{"formula": "amorphous indium gallium oxide with an atomic In:Ga ratio of 3:1", "case": "Ga atom (bonded to 5 O; 3.39 Å from the defect) at interstitial H (charge -1; as H on metal; nearest metals In at 1.9 Å, In at 2.0 Å, Ga at 2.7 Å, In at 3.2 Å and In at 3.2 Å)", "xc": "r²SCAN", "remark": "not checked against measurements; a learned potential made the glass; usually not the lowest form at this charge; includes a lasting rearrangement of the glass; without the cell's charged background, about 0.2 eV higher per unit of positive charge; with the core hole its sign may differ", "initial-state Ga 1s binding-energy shift (relative to its element's mean in the defect-free film) [eV]": 0.23, "initial-state Ga 1s binding-energy shift (relative to the same atom without the defect) [eV]": 0.03}
{"formula": "SiO₂-covered Si₃N₄", "case": "Si atom (bonded to 3 N at 1.75 to 1.79 Å and 1 Si at 2.42 Å; 1.5 Å from the defect's centre; 0.5 Å into the amorphous Si3N4 from the interface) at an O vacancy (charge -1; spin moment 1 μB; 0.3 Å into the amorphous Si3N4 from the interface) in a stack", "xc": "HSE06 ΔSCF", "remark": "atoms' shifts narrowly missed their lab check; one small model of the interface; the mean of any spin-split line; the carrier is trapped on other atoms nearby; the frozen core made Si's shifts 12% too large in test molecules", "core-level Si 2p binding-energy shift (relative to the mean line inside the amorphous Si3N4 without the defect) [eV]": -0.48}
{"formula": "diamond cubic Si", "case": "interstitial manganese atom paired with a substitutional gold atom (Mnᵢ–Au_Si), charge -1, spin 5/2, about C3v symmetry, nucleus: Au with 4 Si at 2.33 to 2.43 Å and 1 Mn at 2.52 Å, part of the defect, 2.52 Å from the atom with the most spin", "xc": "PBEsol on HSE06 geometries", "remark": "not a gapped ground state in this method; sensitive to the k-mesh", "net spin on the atom (in its Voronoi cell) [electrons]": 0.066}
{"formula": "gas-phase reaction Cu(hfac)(CNMe) → Cu(hfac) + CNMe", "case": "CNMe: methyl isocyanide, hfac: hexafluoroacetylacetonato", "xc": "a collision-limit estimate on ωB97M(2)//PBE0-D3(BJ)", "remark": "not checked against measurements", "log10 of an upper bound on the high-pressure rate constant in s⁻¹ (200 °C)": -5.6, "log10 of an upper bound on the high-pressure rate constant in s⁻¹ (300 °C)": -1.5, "log10 of an upper bound on the high-pressure rate constant in s⁻¹ (400 °C)": 1.3}
{"formula": "monoclinic ZrO₂", "case": "niobium dopant on a zirconium site paired with a nitrogen dopant on an oxygen site (Nb_Zr–N_O), in its lowest form at each charge", "xc": "HSE", "remark": "the pair may not be bound; not checked against measurements", "relaxation volume (charge -2, Fermi level at the valence band top) [Å³]": 3.4, "relaxation volume (charge -2, Fermi level at the conduction band bottom) [Å³]": 4.5}
{"formula": "Cl solute at the Σ9(114)[11̄0] STGB in bcc W", "case": "substituting for W 1.6 Å from the boundary plane, one solute atom per 0.85 nm²", "xc": "r²SCAN", "remark": "this method missed its lab check", "segregation energy from a substitutional site in bulk W (negative if bound) [eV]": -2.52}
{"formula": "CH₃CH₂I adsorbate on Ir(111) precovered with ethylcyclopentadienyl at an areal density of 1.9 nm⁻²", "case": "1.61 nm² cell", "xc": "optB88-vdW//rev-vdW-DF2", "remark": "the same calculation in rev-vdW-DF2 missed its lab check on clean surfaces; the clean surface's cell may differ in width", "change in adsorption energy from the clean surface (positive if weaker) [eV]": 0.11}
{"formula": "hexagonal La2O3", "sg": "P-3m1", "case": "interstitial H next to interstitial O, charge +1, at a 6-fold site of O, C1 symmetry, local vibrational mode: the 3rd highest of 4, mainly a stretch of O-O", "xc": "r²SCAN", "remark": "its lab check passed, but had no case like this", "isotope shift of the harmonic wavenumber (¹⁸O in place of ¹⁶O at the defect's O) [cm-1]": -25.3, "isotope shift of the harmonic wavenumber (¹⁸O in place of ¹⁶O at an O 1.46 Å from the defect's O) [cm-1]": -26.1}